Computed values

| formula | space group | case | method | remark | result |
|---|---|---|---|---|---|
| A15 V₃Pd | Pm3̄n | - | r²SCAN+SOC | - | N(E) within ~0.2 eV of EF 1.497 states/eV per atom |
| Bi2 Zn1 | P3̄m1 | +1.8% shear deformation between [11̄00] and [0001] | DFT-r2SCAN | doubtful | strain energy -9.226 meV/atom |
| GaAl5P4As2 | Cm | +1% biaxial strain in the (001) plane | r²SCAN+rVV10 | - | conduction-band effective mass 0.28 m₀ |
| Mg5Ag6In | Immm | - | DFT (LDA) | - | calculated Eg 0.00 eV |